HSE06 ΔSCF on r2SCAN+rVV10 geometries predicts that a C atom (bonded to 3 H and C; one of 2 alike) of intact adsorbed AlMe2(OiPr) on (101)-oriented α-cristobalite SiO₂ with 4.9 × 10¹⁴ surface F atoms/cm² (coverage 0.61 × 10¹⁴ cm⁻²) (remark: its lab check passed, but had no case like this) has a core-level C 1s binding energy (from the vacuum level of the adsorbate-free surface, calibrated to one measured line) of 291.20 eV.